DFT results

compound	space group	system	functional	calculated lowest direct bandgap [eV]
InGa4AlN6	Cm	(010) surface, 9.8 Å film	PBE0@PBE	3.584